CdAs<sub>2</sub> (I4<sub>1</sub>22, tetragonal) (uniaxial strain ε = -1.6% along [110]) was studied in DFT (PBEsol) (remark: without LO-TO splitting), where its highest zone-center phonon equals 254 cm-1. Within GAM, BaN<sub>2</sub> (I4/mmm, tetragonal) is found to have a density of states within about 0.2 eV of the Fermi level of 0.632 states/eV per atom, a mean Fermi velocity of 4.827 10⁵ m/s, a Drude plasma energy (mean over directions) of 4.691 eV, a Drude plasma energy (in the basal plane) of 3.917 eV, a Drude plasma energy (along c) of 5.944 eV and a resistivity times mean free path, ρλ (mean over directions) of 11.94 10⁻¹⁶ Ω m².